First-principles data

| Compound | Space group | System | Theory | Result |
|---|---|---|---|---|
| Al$_{4}$CoNiRu$_{2}$ | R-3m | - | DFT-PBEsol | cell parameter a 4.119 Å; cell length c 20.16 Å; mass density 7.195 g/cm³; average nearest-neighbor distance 2.504 Å |
| Co$_{2}$Ni$_{3}$Si$_{10}$ | R-3m | -0.8% biaxial strain in the (0001) plane | DFT-PBEsol | cell parameter a 3.743 Å; cell length c 46.67 Å; mass density 5.056 g/cm³; average nearest-neighbor distance 2.279 Å; minimum first-shell distance around Ni 2.286 Å; distance from nickel to the furthest atom in its first coordination sphere 2.406 Å |
| AsClLaRb | R3m | - | DFT-PBEsol | cell parameter a 4.432 Å; cell length c 23.12 Å; mass density 4.240 g/cm³; average nearest-neighbor distance 3.085 Å; minimum first-shell distance around As 2.890 Å; distance from arsenic to the furthest atom in its first coordination sphere 2.890 Å |
| GeSbScTe$_{4}$ | I-4m2 | +1.5% biaxial strain in the (001) plane | DFT-PBE | cell parameter a 6.124 Å; cell length c 11.89 Å; mass density 5.583 g/cm³; average nearest-neighbor distance 2.977 Å; minimum first-shell distance around Sc 2.894 Å; distance from scandium to the furthest atom in its first coordination sphere 3.063 Å |